Calculated properties

PET-OMat-S (machine-learned potential) gives W-site Hf in CoWP (No. 62) (on 1 of 8 sublattice sites) a substitution energy E$_{sub}$ of -1.90 eV.

rev-vdW-DF2 predicts that Cl substituting for S (site 2 of 4) in CdS (P63mc) (1 in 24) (remark: doubtful: it includes the strain energy of another functional's geometry) has a substitution energy E$_{sub}$ of 0.32 eV.

r2SCAN+rVV10 gives Pb substituting for Sn in Cd6SnSb (P4/mmm) (1 in 4) (remark: doubtful: it includes the strain energy of another functional's geometry) a substitution energy E$_{sub}$ of -0.05 eV.

SevenNet-l3i5 (machine-learned potential) predicts that Al-site Sn in AlN (on 1 of 24 sublattice sites) has a substitution energy E$_{sub}$ of 4.24 eV.

r2SCAN predicts that vanadium-site Mo in ZrVF$_{6}$ (No. 139) (on 1 of 4 sublattice sites) (remark: doubtful: it includes the strain energy of another functional's geometry) has a substitution energy E$_{sub}$ of 4.74 eV.

MACE-MPA-0 (machine-learned potential) predicts that C-site B in TaSiC$_{2}$ (No. 115) (on 1 of 16 sublattice sites) has a substitution energy E$_{sub}$ of 1.00 eV.

r2SCAN+rVV10 predicts that N-site O (next to 6 Sc) in Sc$_{2}$InN$_{3}$ (No. 164) (on 1 of 12 sublattice sites) has a substitution energy E$_{sub}$ of -2.34 eV.

PW91 predicts that S-site As (site 2 of 3) in TaPtS$_{3}$Se (No. 156) (on 1 of 12 sublattice sites) (remark: doubtful: it includes the strain energy of another functional's geometry) has a substitution energy E$_{sub}$ of 0.80 eV.

rev-vdW-DF2 gives Te-site P (next to 3 Ge and 3 Sb) in GeBi$_{2}$Sb$_{2}$Te$_{7}$ (No. 164) (on 1 of 21 sublattice sites) a substitution energy E$_{sub}$ of 0.95 eV.

r2SCAN+rVV10 gives Br substituting for Se (3-fold site) in Sb4Se3Te3 (P-1) (1 in 9) (remark: doubtful: it includes the strain energy of another functional's geometry) a substitution energy E$_{sub}$ of -0.18 eV.

PBEsol gives C-site N (site 6 of 8) in HfSiC$_{2}$ (No. 1) (on 1 of 16 sublattice sites) (remark: doubtful) a substitution energy E$_{sub}$ of -2.32 eV.

PBEsol gives Cd substituting for Ga in Sc2InGaO6 (R3) (1 in 4) a substitution energy E$_{sub}$ of 3.92 eV.

PBEsol predicts that Hf-site Cu in o-HfO$_{2}$ (No. 29) (on 1 of 8 sublattice sites) (remark: doubtful) has a substitution energy E$_{sub}$ of 11.49 eV.

PBEsol gives Ga substituting for Al in NaAlSi (P4/nmm) (1 in 8) a substitution energy E$_{sub}$ of 0.20 eV.

r2SCAN gives S-site Cl in tungstenite (WS$_{2}$) (No. 194) (+2% biaxial strain in the (0001) plane, 1/16 doping) (remark: doubtful: it includes the strain energy of another functional's geometry) a substitution energy E$_{sub}$ of 1.59 eV.

PBEsol gives Fe substituting for Sc in ScBiO3 (R3c) (1 in 6) (remark: doubtful: it includes the strain energy of another functional's geometry) a substitution energy E$_{sub}$ of 6.03 eV.

r2SCAN predicts that Ge-site Bi in Si$_{2}$CGe (No. 156) (on 1 of 9 sublattice sites) (remark: doubtful: it includes the strain energy of another functional's geometry) has a substitution energy E$_{sub}$ of 3.08 eV.

LDA predicts that O substituting for N in TiMoN2 (P-6m2) (1 in 18) has a substitution energy E$_{sub}$ of -1.16 eV.

r2SCAN predicts that Al-site In in GaAlP$_{2}$ (No. 115) (on 1 of 8 sublattice sites) (remark: doubtful: it includes the strain energy of another functional's geometry) has a substitution energy E$_{sub}$ of 0.87 eV.

PET-OMat-S (machine-learned potential) gives Hg substituting for Al in AlB2P3 (Cmc21) (1 in 12) a substitution energy E$_{sub}$ of 2.07 eV.

SevenNet-0+D3(BJ) (machine-learned potential) predicts that O-site N in Y$_{4}$ZnP$_{4}$O (No. 215) (on 1 of 4 sublattice sites) has a substitution energy E$_{sub}$ of 3.91 eV.

r2SCAN+rVV10 gives Cd-site Ga in NaCdSb (No. 62) (on 1 of 8 sublattice sites) a substitution energy E$_{sub}$ of 0.65 eV.

r2SCAN predicts that N-site C in Zr$_{3}$N$_{2}$ (No. 167) (on 1 of 12 sublattice sites) has a substitution energy E$_{sub}$ of 2.14 eV.

PBEsol predicts that Zn-site In (site 1 of 2) in CdZn$_{2}$Te$_{3}$ (No. 186) (on 1 of 12 sublattice sites) (remark: doubtful) has a substitution energy E$_{sub}$ of 0.89 eV.

r2SCAN predicts that Si-site Sb (next to 3 Ge, 5 Mo and 2 Si) in Mo$_{3}$GeSi$_{5}$ (No. 42) (on 1 of 15 sublattice sites) has a substitution energy E$_{sub}$ of 2.29 eV.

PBEsol gives Zr-site Ta in Hf$_{2}$Zr$_{2}$CN$_{3}$ (No. 166) (on 1 of 8 sublattice sites) a substitution energy E$_{sub}$ of 1.69 eV.

r2SCAN predicts that O-site F (site 2 of 2) in In$_{3}$GaO$_{6}$ (No. 146) (on 1 of 24 sublattice sites) (remark: doubtful: it includes the strain energy of another functional's geometry) has a substitution energy E$_{sub}$ of 0.01 eV.

PET-OMAD-S (machine-learned potential) gives Si-site Al (site 1 of 3) in Ge$_{4}$Si$_{3}$C (No. 160) (on 1 of 12 sublattice sites) a substitution energy E$_{sub}$ of -1.22 eV.

MACE-MPA-0+D3(BJ) (machine-learned potential) predicts that Se-site P (site 1 of 3) in Hf$_{2}$ZrSe$_{6}$ (No. 164) (on 1 of 24 sublattice sites) has a substitution energy E$_{sub}$ of 1.72 eV.

MACE-MPA-0 (machine-learned potential) gives Al substituting for Ge in CaHgGeSe3 (P-6) (1 in 6) a substitution energy E$_{sub}$ of -1.51 eV.

r2SCAN predicts that Ir-site Ru in ThIr$_{3}$B$_{2}$ (No. 191) (on 1 of 18 sublattice sites) has a substitution energy E$_{sub}$ of 0.24 eV.

SevenNet-0 (machine-learned potential) predicts that N-site O in willemite-II Si$_{3}$N$_{4}$ (on 1 of 16 sublattice sites) has a substitution energy E$_{sub}$ of -1.25 eV.